Task: estimate the PW91 result for NbAl2 intermetallic (Fm-3m) (remark: doubtful).
Answer: near-Fermi-level density of states (DOS, window half-width ≈ 0.2 eV) 1.108 states/eV per atom and Fermi velocity averaged over the Fermi surface 3.736 10⁵ m/s